formula; symmetry; system; method; remark; result; experiment
hcp Ni; #194; -; r²SCAN+rVV10; -; incompressibility 220 GPa; Ni (phase not stated): bulk modulus 183.6 GPa (single crystal, 300 K, cubic, derived from single-crystal elastic constants)
Ni₂PtCo₉; #123; under biaxial strain of +3% in the (001) plane; DFT-PBEsol; doubtful; ΔE vs. the undeformed cell 15.11 meV per atom; -